Calculated properties

monoclinic Ba4GeI3 in P2/c, monoclinic; r2SCAN+rVV10; resistivity × MFP, worst axis 49.4 ×10⁻¹⁶ Ω m²
Cu3Zn in I4/mmm; DFT (r2SCAN); plasma frequency 9.40 eV; r.m.s. Fermi speed 12.1 ×10⁵ m/s; resistivity–mean free path product (ρλ) 6.77 ×10⁻¹⁶ Ω m²; smallest intraband plasma frequency 9.28 eV; maximum Drude plasma frequency 9.64 eV; resistivity × MFP along the best axis 6.45 ×10⁻¹⁶ Ω m²
Rb2PtTeS in Imm2; r2SCAN+rVV10; m_h* along a 0.44 m_e; hole mass parallel to the c-axis 2.2 m_e; effective hole mass parallel to b 20 m_e
orthorhombic FeGeOS in P2_12_12_1, orthorhombic; DFT (r2SCAN); magnitude of C_Q(S) 11.8 MHz; position of the highest-frequency peak in the sulfur NQR spectrum 5.99 MHz